Computed values

At the hybrid DFT (HSE06) level, Au on Y's site in rhombohedral YOF (space group R-3m) (remark: this charge state isn't settled) shows a d_min(Au–O), q = +1 of 1.93 Å, a displacement of Au from the lattice site in charge state +1 of 1.02 Å, a d_min(Au–O), q = 0 of 1.93 Å, a displacement of Au from the lattice site in charge state 0 of 1.01 Å, a d_min(Au–O), q = -1 of 2.04 Å and a displacement of Au from the lattice site in charge state -1 of 0.86 Å.
At the LAK on r2SCAN geometries level, an O atom (bonded to 3 Ga; 2.86 Å from the defect) at an O vacancy (charge +2; the missing O was bonded to 3 Ga; nearest metals Ga at 1.9 Å, Ga at 2.1 Å, Ga at 2.4 Å, Ga at 3.1 Å and In at 3.3 Å) in indium gallium oxide (amorphous, 1 In per 2 Ga) (remark: such values missed their lab check; a learned potential made the glass) shows a ¹⁷O quadrupolar coupling constant C_Q of 5.57 MHz.
According to PBEsol on HSE06 geometries, a Mn dopant on a Sn site in tetragonal rutile O2Sn (charge -1, spin 2, about C2h symmetry, nucleus: Mn with 6 O at 1.95 to 2.12 Å, part of the defect and with the most spin) (remark: transition-metal guests' couplings missed their lab check; the orbital term is left out, and may be large) has a ⁵⁵Mn isotropic hyperfine coupling constant of -124 MHz and an axial hyperfine constant b(⁵⁵Mn) (A∥ = A_iso + 2b) of -25.6 MHz.
At the hybrid DFT (HSE06) level, Hf on Al's site in wurtzite AlN (space group P63mc) (charge 0, spin 1/2, about Cs symmetry, nucleus: Hf with 5 N at 2.02 to 2.94 Å, part of the defect and with the most spin) shows a net spin within the atom's Voronoi cell of 0.330 electrons, a local s-channel spin population (PAW-sphere projection) of 0.004 electrons, an atomic p spin population ρp (PAW sphere) of 0.014 electrons and a d contribution to the site's PAW-sphere spin magnetisation of 0.193 electrons.
At the DFT (r2SCAN) level, the Si–F complex (Si_Ge–F_O) in alpha-quartz GeO2 (charge +1, C1 symmetry, local vibrational mode: the 8th highest of 9, in a phonon gap) shows a highest single-atom kinetic energy fraction of the mode among 3 O neighbors at 1.62 Å from the defect Si atom of 0.29, a KE(O)/KE(mode) for O at 1.62 Å from defect Si (2nd highest ratio of 3 such atoms) of 0.23, a fraction of the mode's kinetic energy on an O atom 1.62 Å from the defect's Si (3rd largest fraction among 3 such atoms) of 0.13, a fraction of the mode's kinetic energy localized on the defect's Si atom of 0.13, a fraction of the mode's kinetic energy localized on the defect's F atom of 0.04 and a fractional contribution of a nearby germanium atom to the kinetic energy of the mode (greater of 2 such contributions) of 0.04.
At the DFT (r2SCAN) level, an ordered alloy with Si on 1 of 8 In sites in InP (space group F-43m) (neutral In7SiP8 cell of symmetry F-43m, in shear on (111) along [11-2], other stresses relaxed) shows a τ_true at shear strain γ = 1.4% of 0.24 GPa, a τ_true at shear strain γ = 3.5% of 0.57 GPa, a τ_true at shear strain γ = 7% of 1.00 GPa, a τ_true at shear strain γ = 10.5% of 1.40 GPa, a τ_true at shear strain γ = 14% of 1.87 GPa and a τ_true at shear strain γ = 17.5% of 2.32 GPa.
At the LC-ωPBE-D3(BJ)/SMD//B3LYP-D4 level, the aqueous cleavage of the W-N bond of WO2(OH)-NHWO2OH (a cluster model of the oxidised surface of a nitride of W) by OH⁻ (3 further explicit waters, etchant at 1 mol/L, hydrolysis) (remark: this method missed its lab check; the change with temperature is unreliable; the metal has fewer neighbors than in many solids, so may react far more easily than its film; the metal may hold too few waters; ωB97M-V's barriers on metals are below measured ones; forms with a further bridge, which can be much lower, were left out) shows a log10 of the per-bond transition state theory rate in s⁻¹ at 80 °C in 1 M etchant of 10.8.
According to DFT (LDA), a bilayer of PtSSe (S-Pt-Se from the bottom) in AbC AbC stacking (sites lettered from the bottom, anions in capitals) (remark: not checked against measurements) has a valence band maximum with respect to the top-surface vacuum level of -4.757 eV and a CB edge position vs. top vacuum level of -4.516 eV.